Sm$_{16}$AsS$_{15}$ (#47) / the free ion's multiplets / 300 K effective moment of the f-block ion in the free-ion limit 1.6 μ_B
CsEu2F7 (Cmmm) / the free ion's multiplets / 300 K effective moment of the f-block ion in the free-ion limit 3.1 μ_B